Simulation summary

- Ba5Au2O8 (space group I4/mmm): HSE06 magnetic moment per atom 0.00 μB/atom
- Nd2MgTiO6 (space group P21/c): HSE06 (remark: without spin-orbit coupling) minimum vertical separation between the two lowest conduction bands near the CBM (HSE06, up to 5 eV) 0.03 eV
- Pb₅Bi₂Se₈ (space group P3̄m1): G0W0@r²SCAN (with r²SCAN's spin-orbit coupling added) calculated min. direct gap (G0W0, incl. SOC) 0.46 eV, calculated difference between the direct and fundamental band gaps (G0W0+SOC) 0.00 eV
- InV₃O₉ (101̄) (space group C2/c): r2SCAN surface formation energy 0.74 J/m2
- Mn₂VO₅ (010) (space group Pnma): r²SCAN+rVV10 surface formation energy 0.83 J/m2
- Nb4V2Si5 (space group Ibam), (121) surface: r2SCAN work function Φ 4.16 eV
- FePdSb6 (space group Pn-3), neutral Fe vacancy, Fe-rich: r2SCAN formation energy E_f 1.64 eV
- alpha-Hf2O(PO4)2 (space group C2/m): r²SCAN+rVV10 magnetic moment per atom 0.00 μB/atom
- Pd₂SnAs (space group P2₁/c): r²SCAN+rVV10 rigidity modulus 23 GPa, modulus of elasticity 64 GPa
- K₂MgZnF₆ (space group P4/mmm): r2SCAN compression modulus 81 GPa
- NiGe₃S₈F₄₈ (space group C2/m): r²SCAN+rVV10 volume 13.7 A^3/atom
- Hf₅Te (space group C2/m), NM calculation: r2SCAN E_f -0.15 eV per atom
- Mn₄Ni₁₅Sb (001) (space group P4/mmm): r2SCAN DFT-r2SCAN H₂O adsorption energy -0.54 eV, DFT-r2SCAN NH₃ adsorption energy -0.84 eV, r2SCAN adsorption energy difference (H₂O minus NH₃) 0.291 eV
- Mg₂CdZnS₄ (space group I4̄2m): r²SCAN+rVV10 γ_(001) for the most stable termination 0.892 J/m2
- Nb₆GaSn (space group Pm3̄): r2SCAN (remark: the magnetic order is undecided) largest local moment 0.15 μ_B, saturation magnetisation μ_0M_s 0.14 T, Fermi-level spin polarization magnitude 0.00 %, energetic preference for ferromagnetism over the lowest-lying alternative ordering 4 meV per magnetic atom
- RbBaPO₄ (space group Pnma): r²SCAN+U ΔSCF, scaled to measurement estimated energy of the first Ce³⁺ 4f–5d absorption band 4.18 eV
- Ta₂Ni₃ (113) (space group P4/nmm), NM calculation: r2SCAN surface formation energy 2.73 J/m2
- Mn₉Ga₇ (space group P4mm): r2SCAN calculated energy band gap 0.00 eV
- B20 CoSi: r²SCAN+rVV10 E_f -0.50 eV per atom [experiment: formation enthalpy -100 kJ/mol (298 K)]
- Sc₃AsTe (space group P2₁/m): r²SCAN+rVV10 rigidity modulus 43 GPa, modulus of elasticity 108 GPa
- Mo₂BC (space group Cmcm), compare: mixture: PBEsol against the same mixture relaxed again E(compound) − E(competing-phase mixture) in PBEsol 52 meV/atom
- orthorhombic CaSnO₃: HSE06 calculated energy band gap 4.23 eV [experiment: band gap 4.4 eV (orthorhombic perovskite)]
- CrNi₂₇Si₂₆ (space group Pm3̄m): PBEsol (remark: the magnetic order is undecided) largest local moment 1.76 μ_B, saturation magnetisation μ_0M_s 0.05 T, Fermi-level spin polarization magnitude 19 %
- NbPdGe (space group Pnma): r2SCAN E_f -0.53 eV per atom